DFT results

Compound, Symmetry, Case, Theory, Remark, Result
monoclinic ZrO2, P21/c, "Sb on Zr's site, charge +1, no free-carrier scattering, 1e20 defects/cm³, averaged over directions", PBEsol (partly with r²SCAN force constants) + T-matrix and Boltzmann transport, the same calculation in r2SCAN missed its lab check on dopants that give free carriers; the defect's scattering is probably a little low; the host's anharmonic force constants fit less well than usual, reduction in lattice thermal conductivity at 300 K 16 %; additional thermal resistivity at 300 K 18 m K/kW
clean (100) surface of silicon with p(2×2) ordering of buckled dimers, -, "Cl atom (bonded to Si of the surface; one of 3 alike) of reacted PCl3 (split into P (on Si) and 3 × Cl (on Si)), θ = 0.85 nm⁻²", HSE06 ΔSCF on r²SCAN+rVV10 geometries, "its lab check passed, but had no case like this; other products may be lower", BE(Cl 2p3/2) relative to E_vac of the surface prior to adsorption (single-line experimental calibration) 203.97 eV
amorphous InGaZnO4 generated with a cooling rate of 3 K/ps, -, "O atom (bonded to 2 In and 2 Ga; 1.77 Å from the defect) at an O vacancy holding one H (charge +1; as H on metal; the missing O was bonded to 3 Ga; nearest metals Ga at 1.6 Å, Ga at 2.1 Å, Ga at 2.7 Å, Ga at 2.8 Å and In at 3.3 Å)", r2SCAN, "not checked against measurements; a learned potential made the glass; includes a lasting rearrangement of the glass; without the cell's charged background, about 0.2 eV higher per unit of positive charge; with the core hole its sign may differ", initial-state O 1s core-level binding energy shift relative to the O average in the defect-free film 0.03 eV; initial-state O 1s core-level shift (CLS) from the same atom's binding energy in the pristine structure 0.51 eV
loss of NH2 from NbO(NH2) to give NbO in the gas phase, -, -, B2GP-PLYP-D3(BJ)//ωB97X-D3(BJ), not checked against measurements, bond dissociation energy at 0 K 3.64 eV
perovskite SrTiO3:Hf (1 Hf_Ti per 4 f.u.), -, "+2% biaxially strained (110) layer, P1 symmetry, pseudocubic setting with a ≤ b, single domain, fixed cell at 0 K", r²SCAN+rVV10 with PBEsol's Born charges and ε∞, "this method missed its lab check; a very soft mode makes the permittivity uncertain normal to the film; for one orientation of the dopants; the cell is polar, so this may be a frozen ferroelectric's response; omits the quantum motion that keeps real SrTiO3 non-polar", smallest eigenvalue of the static dielectric tensor 44.0; intermediate principal component of the diagonalized static dielectric tensor 68.0; static dielectric constant εs (largest principal component) 82.3
interstitial O in amorphous In-Ga-Zn oxide (In:Ga:Zn = 1:1:2), -, "at a site where it rests at charge 0 as a peroxide ion, with O bonded to Ga at 2.14 Å, Zn at 2.16 Å, In at 2.22 Å, and O bonded to Ga at 1.91 Å, Zn at 2.10 Å, Zn at 2.11 Å, Fermi level at the conduction band minimum, against ½O2", HSE06 (relaxed in HSE06), "a learned potential made the glass; not checked against measurements, and a related check on crystals missed; one site in one model", "E_form, charge state 0 1.20 eV; E_form, charge state -1 0.70 eV; E_form, charge state -2 -0.59 eV"
a-In-Ga-O (cation ratio In:Ga = 1:1), -, "O atom (bonded to 2 In and 1 Ga; 3.32 Å from the defect) at interstitial H (charge -1; as H on metal; nearest metals In at 1.8 Å, Ga at 2.7 Å, In at 2.8 Å, Ga at 2.9 Å and Ga at 3.1 Å)", LAK on r²SCAN geometries, such values missed their lab check; a learned potential made the glass; usually not the lowest form at this charge, C_Q(¹⁷O) 5.14 MHz
single Sb atom on freestanding monolayer h-BN with a tetravacancy (one N and its three nearest neighbours missing), -, at its landing site, r²SCAN+rVV10, -, Bader charge of Sb 1.68 e; local magnetic moment on the Sb atom from Hirshfeld partitioning 0.01 μB; N↑ − N↓ 1 μB; shortest Sb-N distance 1.97 Å
gas-phase dissociation Zr(NMe2)2(OH) → Zr(NMe2)(OH) + NMe2, -, -, r²SCAN-D4//ωB97X-D3(BJ), not checked against measurements; a ground state's spin is unsure, bond dissociation energy at 0 K 3.84 eV
"Hf0.25Zr0.75O2 (monoclinic, P21/c)", -, "fully relaxed, single Zr24Hf8O64 SQS", LDA, -, "shortest pseudocubic lattice parameter 5.076 Å; pseudocubic lattice parameter bpc, with apc ≤ bpc ≤ cpc 5.171 Å; longest cell edge in the pseudocubic setting 5.234 Å"
Rh, Fm-3m, "interstitial S at the 1/2⟨110⟩ 60° dislocation, Burgers vector 1/2⟨110⟩, line along ⟨110⟩, glide plane (111), one defect per 8.0 Å of line", PBEsol, -, nearest-neighbor distance of S in the bulk 2.12 Å; Löwdin charge of S in the bulk 0.47 e
CH3N(C)CH2CHNC(ads) → CH3N(C)CH2CH(ads) + CN(ads) on mixed-terminated (Al/Co) CoAl(110), -, -, rev-vdW-DF2, -, "transition-state N–C bond length for the bond being broken 1.90 Å; magnitude of the imaginary vibrational wavenumber at the saddle point, slab kept rigid 357 cm⁻¹; q_Bader(ads) at the TS -1.79 e; ZPE correction to the forward barrier -0.07 eV"
the aqueous cleavage of the Si-N bond of Si(NH2)2(OH)-NHSiH3 (a cluster model of silicon nitride) by H2PO4⁻, -, "3 further explicit waters, etchant at 1 mol/L, associative path", ωB97M-V/SMD//B3LYP-D4, this method missed its lab check, "reactant-complex free energy at 25 °C, referenced to the free reactants 9.1 kJ mol⁻¹; G_rel of the Si–O bond-forming, H-transfer transition state TS1 (25 °C, zero at separated reactants) 40.2 kJ mol⁻¹; Gibbs energy change from the separated reactants to the first intermediate (adduct) at 25 °C -26.5 kJ mol⁻¹; G_rel of the 2nd TS (H transfer, 25 °C, reference: reactants at infinite separation) 0.0 kJ mol⁻¹; ΔG(separated reactants → adduct Int2) at 25 °C -11.7 kJ mol⁻¹; G(product complex) − G(separated reactants) at 25 °C -24.0 kJ mol⁻¹"
Cl-covered Si(001)-2×1, -, "reaction GeH2(g) + Cl* → GeH2Cl* (insertion in a surface bond) at a surface Ge atom next to Si, 2.36 nm² cell", transition-state theory on HSE06-D3(BJ)//r²SCAN+rVV10, not checked against measurements; a barrierless path may exist, "common logarithm of the barrier-crossing frequency per free site, in s⁻¹, from the gas at 1 Torr and 600 °C 4.1; common logarithm of the barrier-crossing frequency per free site, in s⁻¹, from the gas at 1 Torr and 800 °C 3.7; common logarithm of the barrier-crossing frequency per free site, in s⁻¹, from the gas at 1 Torr and 1000 °C 3.5; log10(k/s⁻¹) from the adsorbed state at 400 °C 11.6; log10(k/s⁻¹) from the adsorbed state at 600 °C 11.8; log10(k/s⁻¹) from the adsorbed state at 800 °C 11.9"
"amorphous mixed oxide of indium, gallium and zinc in the atomic proportions 2:1:1", -, "O atom (bonded to 3 In and 1 Zn; 3.19 Å from the defect) at an O vacancy holding one H (charge -1; as H on metal; the missing O was bonded to 1 Ga and 2 Zn; nearest metals Zn at 1.6 Å, Ga at 1.6 Å, Zn at 2.2 Å, Zn at 2.6 Å and In at 3.3 Å)", HSE06 on r²SCAN geometries, "such values missed their lab check; a learned potential made the glass; the structure isn't a minimum in HSE06; it may ionize in a larger cell; metals trap two of the electrons, and in HSE06 such forms are almost never as stable as charge +1", C_Q(¹⁷O) 5.07 MHz
"SiBrI2/TiSi(210) (Si termination, lattice parameters b < c < a)", -, -, rev-vdW-DF2, "some starts fell apart, so it may be short-lived", nearest surface Ti distance from adsorbate Si 2.50 Å; nearest surface Ti distance from adsorbate I 2.85 Å; length of the Br–Si bond in the adsorbed state 2.29 Å; longest Si-I bond length in the adsorbate 2.73 Å